Simulation summary

monoclinic InCdLiSe3 (#8) by HSE06 -> calculated smallest valence-to-conduction band gap at the same k-point 2.007 eV, harmonic mean of the directional hole effective masses 0.461 m0
monoclinic HgCu2SiSeS2Te (#8) by revM11 -> calculated VBM–CBM gap 5.69 eV
Co3CuAl4 (P4/mmm), -1.2% uniaxial strain along [100] by PBEsol -> average DOS within approximately ±0.2 eV of the Fermi level 0.385 states/eV per atom, strain energy 1.201 meV/atom, axial stress under uniaxial loading (tensile positive) -2.680 GPa
UAsTe (P4/nmm), +4.5% biaxial strain in the (001) plane by PBEsol (remark: without LO-TO splitting) -> highest optical phonon frequency at Γ 180 1/cm
L12 Ir3Sc (#221), at 2 GPa by BEEF-vdW -> bulk modulus K 244 GPa
triclinic Cu4Pb4TeSSe4 (#2) by r2SCAN -> atomic volume 23.8 Å³/atom
tetragonal GaFeHf4 (#124) by HSE06 -> atomic volume 19.4 Å³/atom
Sc3In2Al2N7 (R3m) by PBEsol -> effective mass of electrons 0.43 m0